Calculated properties

[DFT-HSE06] Fe2Mn6Ca3Sr5O24 in Pm: calculated band gap = 0.00 eV
[DFT-HSE06] PuMg2RbCl8 in P-1: calculated band gap = 3.64 eV
[r2SCAN+rVV10] C18H10Cl2N2O4 in P2_1/c: calculated band gap = 1.23 eV
[r2SCAN+rVV10] In2TlCs3I6 in C2/m: calculated band gap = 2.70 eV